Simulation summary

| compound | space group | system | functional | remark | result |
|---|---|---|---|---|---|
| amorphous Ga2O3 | - | Ga atom (neighbours O at 1.81, 1.85, 1.87 and 1.88 Å; nearest metal Ga at 2.81 Å; 2.11 Å from the defect) at an O vacancy (charge +2; the missing O was bonded to 3 Ga; nearest metals Ga at 2.1 Å, Ga at 2.2 Å, Ga at 3.0 Å, Ga at 3.1 Å and Ga at 3.3 Å) | HSE06 ΔSCF on r2SCAN geometries | not checked against measurements; a learned potential made the glass; without the cell's charged background, about 0.2 eV higher per unit of positive charge | Ga 2p binding energy relative to the average for gallium in the defect-free film 0.68 eV |
| NbAl3 | I4/mmm | D022 structure, [101] tensile loading, all other stress components relaxed to zero | RPBE | not checked against measurements | nominal tensile strain at the stress maximum 16.5 % |
| ferroelectric Pca2_1 Hf0.5Zr0.5O2(001) film sandwiched between O-terminated IrO2(100) electrodes under short-circuit conditions | - | 8 cation planes thick, ordered alloy, rutile IrO2 strained to fit the film, abrupt single-domain model, polarization counted from cubic fluorite, with 1/2 O removed and 1/2 F added for each outermost cation at its top interface, polarized toward the top interface | TASK on r2SCAN+rVV10 geometries | not checked against measurements; an electrode reconstructed; the film became distorted at an interface | internal electric field along the film normal (positive along the polarization) -10.8 MV/cm |
| amorphous indium-zinc oxide (5:1 In:Zn) | - | O atom (bonded to 4 In; 2.85 Å from the defect) at an O vacancy (charge +2; the missing O was bonded to 3 In; nearest metals In at 1.9 Å, In at 2.1 Å, In at 3.0 Å, In at 3.6 Å and In at 3.7 Å) | r2SCAN | such values missed their lab check; a learned potential made the glass; includes a lasting rearrangement of the glass | ¹⁷O quadrupolar coupling constant C_Q 3.08 MHz; η (EFG) 0.29 |
| H2* → 2 H* on aluminum/cobalt-terminated CoAl(110) precovered with 7.7 CH3* per square nanometre | - | 0.91 nm² surface supercell | RPBE//rev-vdW-DF2 | the clean surface's value is doubtful; it binds differently on the clean surface | ΔΔE_TS (covered − clean, each vs. gas phase) 1.32 eV |
| clean Cu(111) surface | - | C atom (in C3NiO3; bonded to O and Ni; one of 3 alike) of the adsorbed product of the step Ni(CO)4 → Ni(CO)3* + CO*, coverage 1.14 × 10¹⁴ cm⁻² | RPBE ΔSCF on r2SCAN+rVV10 geometries | not checked against measurements; the product may have lower forms | C 1s BE shift (adsorbate-free surface WF added, ref. C bound to O and Ni in Ni(CO)4 gas) -3.11 eV |
| NH2/NH-terminated β-Si3N4(0001) (6.0 NH2 nm⁻², 6.0 NH nm⁻²) | - | band of the Si-N stretch of NH2 bonded to Si (3 modes per cell) at the reacting site after the step N-H* + HfBr4 → N-HfBr3* + HBr, 1.5 nm² supercell | rev-vdW-DF2 | such values missed their lab check in r2SCAN+rVV10; the product may have lower forms; less sure, as it couples to atoms that were held | intensity-weighted band center in the harmonic approximation 829 cm⁻¹ |
| amorphous indium-zinc oxide (1:5 In:Zn) | - | O atom (bonded to 2 In and 2 Zn; 2.86 Å from the defect) at an O vacancy (charge +2; the missing O was bonded to 4 Zn; nearest metals Zn at 2.2 Å, Zn at 2.2 Å, Zn at 2.3 Å, Zn at 2.6 Å and In at 2.9 Å) | LAK on r2SCAN geometries | such values missed their lab check; a learned potential made the glass | ¹⁷O quadrupolar coupling constant C_Q 3.72 MHz |
| reactant complex of the gas-phase protolysis Ir(EtCp)(CO)2 + HCl → IrCl(CO)2 + EtCpH | - | singlet; EtCpH: 1-ethylcyclopentadiene | ωB97X-D3(BJ) | - | d(H–C) for the bond formed by the reaction 2.97 Å; bond order (Mayer) of the H–C bond formed on going from reactants to products 0.00 |
| the reaction Mo((CH3)3CN)2* → Mo(CH3C(CH2)(CH3)N)((CH3)3CN)* + H* on Mo/Si-terminated tetragonal MoSi2(110) | - | - | rev-vdW-DF2 | - | carbon-hydrogen distance in the activated complex (bond being broken) 1.68 Å; TS imaginary mode frequency with a frozen slab (absolute value) 954 cm⁻¹; net adsorbate charge at the transition state from Bader analysis -1.75 e; ZPE correction to the forward barrier -0.18 eV |
| neodymium-doped tetragonal HfO2 (space group P42/nmc) with Nd on 6.25% of its cation sites and compensating vacancies on 1.56% of its O sites | - | coherent with the (001) plane of the polar phase at 0% biaxial strain, in its own most stable orientation, one SQS supercell (Hf30Nd2O63) | r2SCAN | not checked against measurements; the tetragonal cell is distorted, and is tetragonal only on average | mean electronic dielectric constant 4.69 |
| MoCl4* on CO-precovered Mo(110), 10.7 CO nm⁻² | - | 1.12 nm² surface supercell | rev-vdW-DF2 | this method missed its lab check on clean surfaces; it may split as it lands; a ligand has nearly left the adsorbed molecule; an adsorbed state may be short-lived; it binds differently on the clean surface | shift in adsorption energy vs. the clean surface (positive if weaker) 4.51 eV |
| monoclinic ZrO2 | - | Ga(Zr) center, N↑ − N↓ equivalent to 2 μB at q = +1 and 1 μB at q = 0, higher-lying local minimum at q = +1 | HSE06 | the same atoms are lower as another defect; the host itself traps this carrier about as well | transition level ε(+/0) measured from the VBM 0.41 eV; transition level ε(+/0) measured down from the CBM 4.88 eV |
| single F atom inserted into amorphous Ru37Ta37N26 | - | one cell, most stable site, distances to neighboring Ta atoms 2.16, 2.19 and 2.59 Å, without ZPE correction | PBEsol on rescaled r2SCAN geometries | not checked against measurements; a most stable site has a host atom moved to another place, and a lower one may have been missed; a learned potential made the glass | incorporation energy per atom at the most stable site (F2 gas reference) -2.90 eV |
| amorphous InGaZnO4 | - | reaction In-O + H2 → In-H + H-O of one molecule with one In-O bond, at one 2.18 Å bond picked as typical, with the attacked In bonded to 5 O, and the leaving O to 1 Ga, 1 Zn and 1 In at angles of 114° and 126° to the bond, with the molecule beside it, before it reacts | r2SCAN+rVV10 | a learned potential made the glass | separation between the In under attack and the departing O 2.22 Å; In(attacked)–H(attacking, from the molecule) distance 2.14 Å; d(H_attacking–H_transferred) 0.75 Å; O(leaving)–H(transferred) distance 2.21 Å |
| adsorbate-free monoclinic HfO2(-111) | - | band of the umbrella of CH3 bonded to Si (2 modes per cell) at the reacting site after the step SiMe2(NMe2)2 → SiMe2(NMe2)* + NMe2*, 1.3 nm² supercell | rev-vdW-DF2 | not checked against measurements; the product may have lower forms | IIR per cell (E ⊥ surface) 9.8 km/mol |